Computed values

| Compound | Symmetry | Case | Method | Remark | Result |
|---|---|---|---|---|---|
| Al3Zr | No. 139 | Al vacancy, Wyckoff position 4c (Al), D0_23 phase | r²SCAN + defect scattering theory | not checked against measurements | average residual resistivity per at.% over crystal directions, dilute limit 20.3 μΩ cm per at.%; a-axis residual resistivity per atomic percent in the dilute limit 12.1 μΩ cm per at.%; dilute-limit defect resistivity per at.% for current along c 36.8 μΩ cm per at.% |
| W | No. 229 | vacancy | PBEsol + defect scattering theory | spin-orbit coupling would change it | residual resistivity per atomic percent in the dilute limit 10.1 μΩ cm per at.% |
| LuSi | No. 63 | C on the Si site | LAK + defect scattering theory | not checked against measurements; another form has nearly the same energy | average residual resistivity per at.% over crystal directions, dilute limit 21.5 μΩ cm per at.% |
| PtSi | No. 62 | Co on the Si site | r²SCAN + defect scattering theory | not checked against measurements; the crystal distorts easily, so it may depend on the cell; the functionals differ widely | average residual resistivity per at.% over crystal directions, dilute limit 12.3 μΩ cm per at.% |
| CuAl2 | I4/mcm | Al on Cu's site | RPBE + defect scattering theory | not checked against measurements | average residual resistivity per at.% over crystal directions, dilute limit 1.13 μΩ cm per at.% |
| RuSi | Pm-3m | Ru vacancy | PBEsol + defect scattering theory | not checked against measurements; may not be converged with the cell's size | residual resistivity per atomic percent in the dilute limit 3.87 μΩ cm per at.% |
| OsAl | No. 221 | N at an interstitial site | r²SCAN + defect scattering theory | not checked against measurements; spin-orbit coupling would change it | residual resistivity per atomic percent in the dilute limit 3.65 μΩ cm per at.% |
| TiSi | Pnma | interstitial N | RPBE + defect scattering theory | not checked against measurements; only the initial slope, as a whole at.% may add far less | average residual resistivity per at.% over crystal directions, dilute limit 76.4 μΩ cm per at.% |
| CoSi | No. 198 | Pt on the Co site | PBEsol + defect scattering theory | not checked against measurements; only the initial slope, as a whole at.% may add far less; may not be converged with the cell's size | residual resistivity per atomic percent in the dilute limit 41.6 μΩ cm per at.% |
| Ni2Al3 | No. 164 | H substituting for Ni in an off-center position | RPBE + defect scattering theory | not checked against measurements | average residual resistivity per at.% over crystal directions, dilute limit 11.3 μΩ cm per at.% |
| W5Si3 | No. 140 | Cl substituting for Si in an off-center position, Si 4a site | PBEsol + defect scattering theory | not checked against measurements; spin-orbit coupling would change it | average residual resistivity per at.% over crystal directions, dilute limit 40.0 μΩ cm per at.% |
| Al4Ca | No. 139 | Ca vacancy | r²SCAN + defect scattering theory | not checked against measurements | average residual resistivity per at.% over crystal directions, dilute limit 5.69 μΩ cm per at.%; a-axis residual resistivity per atomic percent in the dilute limit 3.12 μΩ cm per at.%; dilute-limit defect resistivity per at.% for current along c 10.8 μΩ cm per at.% |